Within r2SCAN, Ni7PdAl2 (space group P4/m) is found to have a compression modulus of 200 GPa.